initially clean monoclinic WO3(001) with 2.8 HBr per nm² adsorbed, 1.08 nm² slab cell
functional: r2SCAN+rVV10
remark: from a provisional projection
mean ICOHP per H-O bond, added H with 1 O neighbors: -8.82 eV
mean ICOBI per H–O bond, added H with 1 O neighbours: 0.71